Simulation summary

Task: estimate the r2SCAN+rVV10 result for a surface C atom (bonded to 3 H and Si; level with the surface's top heavy atom; one of 4 alike) of α-cristobalite SiO2(101) with 2.4 OSiMe3 and 2.4 OH per nm² (remark: one of several forms of this termination).
Answer: interatomic distance between bonded C and H atoms 1.09 angstrom and interatomic distance between bonded C and Si atoms 1.86 angstrom